First-principles data

binary-encounter-Bethe (BEB) theory on G0W0 levels//ωB97X-D3(BJ) gives gaseous ZnMe(iPr) (name: isopropyl(methyl)zinc) (remark: not checked against measurements) an electron energy at the peak of the ionization cross section of 76 eV.
BEEF-vdW on rev-vdW-DF2 geometries gives an ordered monolayer of the thiol C7H8S (R-SH → RS* + H*, R = benzyl, H* on a surface anion) on bare rutile TiO2(110) (3.49 molecules per nm², 2 per cell) (remark: not checked against measurements; sensitive to the slab's thickness; protons moved, so the layer isn't quite the equation's product) a reaction energy per molecule (from the uncoated surface and the gas, negative if favourable) of -0.82 eV.
DFT-r2SCAN predicts that zinc blende ZnS with Cd on 8.33% of the cation sites (stress-free, one quasi-random Zn44Cd4S48 cell) (remark: not checked against measurements) has a lattice constant a of 5.429 Å.
r2SCAN+rVV10//rev-vdW-DF2 gives the dissociation of Mo(NH)(PF3)2* into Mo(NH)(PF3)* and PF3* on Mo/N-terminated β-Mo2N(001) (remark: the same calculation in rev-vdW-DF2 missed its lab check; only an estimate, as no saddle converged) an activation barrier from the adsorbed reactant of 0.51 eV.
DFT-HSE06 gives the Mg_Hf–H_i center in HfO2 (Pca21, #29) (charge 0, spin 1/2, about C1 symmetry, nucleus: Hf with 7 O at 2.02 to 2.27 Å, 2.27 Å from the atom with the most spin) (remark: this charge is never the stable one; the electron may be partly the host's own; the isotropic part lacks core polarization) a principal ¹⁷⁷Hf hyperfine value (smallest in size) of -13.6 MHz, a principal ¹⁷⁷Hf hyperfine value (middle in size) of -14.6 MHz and a principal ¹⁷⁷Hf hyperfine value (largest in size) of -15.9 MHz.
rev-vdW-DF2 on r2SCAN+rVV10 geometries gives the reaction Si-O + H2 → Si-H + H-O of one molecule with one Si-O bond in ZrSiO4 glass (site-averaged over 3 representative bonds) (remark: the same calculation in r2SCAN+rVV10 missed its lab check on reaction energies; a learned potential made the glass; the search is unsure in glasses with a metal; at some sites the attacked bond doesn't fully break) a reaction energy (from the free gas and the empty glass, negative if favourable) of 1.83 eV.
r2SCAN+rVV10//rev-vdW-DF2 predicts that the reaction Ti(CH3CH(CH3)O)4* + H* → Ti(CH3CH(CH3)O)3* + CH3CH(CH3)OH* on Si/Ti-terminated C54-TiSi2(131) (axes a < b < c) (remark: the same calculation in rev-vdW-DF2 missed its lab check; the saddle is only one stage's, and another may be higher; DFT didn't follow the whole path) has an activation barrier from the separately adsorbed reactants of 1.49 eV.
DFT-r2SCAN gives an O atom (bonded to 4 In; 3.10 Å from the defect) at interstitial H (charge +1; as a hydroxyl; nearest metals In at 2.7 Å, Zn at 2.7 Å, In at 2.8 Å, In at 2.9 Å and In at 3.2 Å) in amorphous ternary oxide containing indium and zinc in a mole ratio of 5 to 1 (remark: such values missed their lab check; a learned potential made the glass; includes a lasting rearrangement of the glass) a quadrupole coupling C_Q of ¹⁷O of -1.40 MHz and a field-gradient asymmetry η of 0.74.